PBEsol run on PbMgSSe (space group No. 123) finished: bulk elastic modulus = 61 GPa
SevenNet-0+D3(BJ) (machine-learned potential) run on CuAg2TeS3I (space group No. 8) finished: bulk elastic modulus = 37 GPa
MACE-MPA-0+D3(BJ) (machine-learned potential) run on GeTi2O6 (space group No. 5) finished: bulk elastic modulus = 14 GPa
MACE-MPA-0 (machine-learned potential) run on HfSi2GeO8 (space group No. 2) finished: bulk elastic modulus = 240 GPa
PET-OMat-S (machine-learned potential) run on Na6SiWO8 (space group No. 3) finished: bulk elastic modulus = 57 GPa
PBEsol run on YScAs2 (space group P4/mmm) finished: bulk elastic modulus = 86 GPa
PET-OMat-S (machine-learned potential) run on CoNiF4 (space group No. 65) finished: bulk elastic modulus = 105 GPa
PBE run on ZrSiO4 (space group P-421m) finished: bulk elastic modulus = 209 GPa [measured: ZrSiO4 (zircon, I41/amd): bulk modulus = 227.9 GPa (single crystal, 298 K, adiabatic, nonmetamict)]